Computed values

At the MACE-MPA-0 (machine-learned potential) level, Nb2BiS6 (space group C2/m) (remark: doubtful: it relaxed to a cell whose proportions differ from the given one's by over 8%) shows an enthalpy of formation of -0.64 eV per atom.
At the WC level, Mg6SiGe3 (space group Immm) (remark: doubtful: it includes the strain energy of another functional's geometry) shows an enthalpy of formation of -0.16 eV per atom.
According to MACE-MPA-0 (machine-learned potential), FeCo4Si (space group C2/m) has an enthalpy of formation of -0.15 eV per atom.
According to r2SCAN+SOC, Sn2SiC (space group R3m) has an enthalpy of formation of 0.50 eV per atom.
According to LDA, Nb10Ge7 (space group P-31m) (remark: doubtful: it includes the strain energy of another functional's geometry) has an enthalpy of formation of -0.50 eV per atom.
According to vdW-DF2, Np3Te4 (space group I-43d) (remark: doubtful: it includes the strain energy of another functional's geometry) has an enthalpy of formation of -0.86 eV per atom.
According to BEEF-vdW, Hf2PdNi3Al2 (space group P3m1) (remark: doubtful: it includes the strain energy of another functional's geometry) has an enthalpy of formation of -0.64 eV per atom.
At the r2SCAN level, CsLi2I3 (space group P-4m2) shows an enthalpy of formation of -1.64 eV per atom.
At the MACE-MPA-0 (machine-learned potential) level, In5GaP5Sb (space group Pmm2) shows an enthalpy of formation of -0.21 eV per atom.
According to r2SCAN-L, Hf2Te3OCl4 (space group Cm) (remark: doubtful: it includes the strain energy of another functional's geometry) has an enthalpy of formation of -1.59 eV per atom.
According to LDA, Au2GaS3 (space group Cc) (remark: doubtful: it includes the strain energy of another functional's geometry) has an enthalpy of formation of -0.22 eV per atom.
At the r2SCAN level, CdSe (space group Cmcm) (remark: doubtful: it includes the strain energy of another functional's geometry) shows an enthalpy of formation of -0.54 eV per atom. Experiment gives CdSe (α, P63mc) a formation enthalpy of -142.3 kJ/mol (298.15 K, third law evaluation, transpiration vapour pressure).